Q: What does r2SCAN+rVV10//rev-vdW-DF2 give for the step NH₃* → NH₂* + H* on p-cymene-precovered Ru(101̄5) (0.6 p-cymene/nm²) (1.69 nm² cell, cymene: p-cymene) (remark: the same calculation in rev-vdW-DF2 missed its lab check on clean surfaces' barriers; the barrier may be too high, as the path starts above the reactants' lowest state; the search may have missed a lower arrangement of the layer; any barrier to entering the layer is left out)?
A: The energy of the transition state relative to the gas-phase reactant is -0.42 eV.

Task: estimate the rev-vdW-DF2 result for the dissociation of adsorbed H₂O₂ into adsorbed OOH and H on CH₂CHCH₂-precovered Mo(110) (2.7 CH₂CHCH₂ per nm²) (1.12 nm² cell) (remark: this method missed its lab check on clean surfaces' barriers; only an estimate, as no saddle converged; a reactant or product has no intact minimum).
Answer: energy of the transition state relative to the gas-phase reactant -0.46 eV

Q: What does RPBE//rev-vdW-DF2 give for the reaction Rh(CH2CHCHCH2)(Cp)* → Rh(Cp)* + CH2CHCHCH2* on Rh(211) precovered with 7.9 O per nm² (1.78 nm² cell) (remark: the surface itself rearranges; the layer rearranges into a higher form than its reference, and a lower one may exist; only an estimate, as no saddle converged)?
A: The energy of the transition state relative to the gas-phase reactant is 0.96 eV.

Q: What does rev-vdW-DF2 give for the reaction Al(CH3CH(CH2)CH3)3* → Al(CH3CH(CH2)CH3)2* + CH3CH(CH2)CH3* on Al-terminated θ-CuAl2(001) precovered with 7.1 Cl per nm² (1.83 nm² cell) (remark: this method missed its lab check on clean surfaces' barriers; the surface itself rearranges; the layer rearranges into a higher form than its reference, and a lower one may exist; any barrier to entering the layer is left out)?
A: The energy of the transition state relative to the gas-phase reactant is -0.14 eV.

Task: estimate the rev-vdW-DF2 result for the reaction AlH3(N(CH3)3)* → AlH2(N(CH3)3)* + H* on Ir(111) precovered with 2.5 Me-amd per nm² (1.61 nm² cell, Me-amd: N,N'-dimethylacetamidinate) (remark: this method missed its lab check on clean surfaces' barriers).
Answer: energy of the transition state relative to the gas-phase reactant -3.12 eV

Task: estimate the rev-vdW-DF2 result for SiH₃Cl(ads) → SiH₃(ads) + Cl(ads) on tetragonal MoSi₂(112) (Si termination, Cl precoverage 8.1 nm⁻²) (1.24 nm² cell) (remark: this method missed its lab check on clean surfaces' barriers; the layer has a lower arrangement that the search missed; the surface itself rearranges; may include a further rebuilding of the surface).
Answer: energy of the transition state relative to the gas-phase reactant 2.07 eV and energy of the transition state less that on the clean surface, both relative to the gas 2.07 eV

Q: What does optB88-vdW//rev-vdW-DF2 give for the reaction Ni(tmeda)Cl2* → Ni(CH3N(CH2)CH2CH2N(CH3)CH3)Cl2* + H* on Al/Ni-terminated NiAl(110) precovered with 7.3 CH3 per nm² (1.64 nm² cell, tmeda: tetramethylethylenediamine) (remark: the same calculation in rev-vdW-DF2 missed its lab check on clean surfaces' barriers; any barrier to entering the layer is left out; further bonds break past the saddle)?
A: The energy of the transition state relative to the gas-phase reactant is 0.03 eV.

Q: What does optB88-vdW//rev-vdW-DF2 give for the reaction SiH3CH3* → CH3* + SiH3* on Si-terminated C54-TiSi2(111) precovered with 10.3 CH3 per nm² (1.36 nm² cell) (remark: the same calculation in rev-vdW-DF2 missed its lab check on clean surfaces' barriers; the layer has a lower arrangement that the search missed; the surface itself rearranges; counts from the reactant's rearranged layer; may include a further rebuilding of the surface; the barrier may be too low, as DFT didn't follow the whole path)?
A: The energy of the transition state relative to the gas-phase reactant is 2.64 eV.

Q: What does optB88-vdW//rev-vdW-DF2 give for the reaction SiH3Cl* → SiH3* + Cl* on Si-terminated NiSi2(111) precovered with 5.2 CH2CHCH2 per nm² (1.15 nm² cell) (remark: the same calculation in rev-vdW-DF2 missed its lab check on clean surfaces' barriers; the layer has a lower arrangement that the search missed; the surface itself rearranges; the layer rearranges into a higher form than its reference, and a lower one may exist; the search may have missed a lower arrangement of the layer; only an estimate, as no saddle converged)?
A: The energy of the transition state relative to the gas-phase reactant is 1.88 eV and the energy of the transition state less that on the clean surface, both relative to the gas is 1.63 eV.